Calculations on RbOsCl6 in F-43m with r2SCAN+rVV10 yield a mean atomic volume of 29.2 Å3/atom. With DFT-PBE, we obtain for Mn2FeF6 in P-31m a mean atomic volume of 12.8 Å3/atom.